Simulation summary

formula  space group  theory  result
Sc$_{4}$CuC$_{2}$S  P$\bar{6}$m2  r²SCAN  interband imaginary permittivity ε″ at 0.5 eV 5.6; interband imaginary permittivity ε″ at 0.75 eV 11; interband imaginary permittivity ε″ at 1 eV 15; interband imaginary permittivity ε″ at 1.25 eV 5.1; interband imaginary permittivity ε″ at 1.5 eV 6.0; interband imaginary permittivity ε″ at 2 eV 14
CsCdPuS$_{3}$  Cmcm  r2SCAN+rVV10  fully spin-polarised energy range at the top of the valence band 1.73 eV; conduction band edge splitting ΔE$_{c}$ between spin channels 1.05 eV
Y$_{2}$Fe$_{3}$Ga$_{9}$  Cmcm  r²SCAN  number of electrons in occupied 4d states per Y atom 2.3; occupied Y 4d band center relative to the Fermi level -2.66 eV; number of electrons in occupied 3d states per Fe atom 6.8; occupied Fe 3d band center relative to the Fermi level -2.24 eV; number of electrons in occupied 4s states per Ga atom 1.1; occupied Ga 4s band center relative to the Fermi level -6.69 eV
Cs4PdAs2S8  P-1  r2SCAN+rVV10  number of electrons in occupied 4p states per As atom 2.8; number of electrons in occupied 3p states per S atom 4.7; centroid of the occupied S 3p PDOS (E$_{VBM}$ = 0) -1.96 eV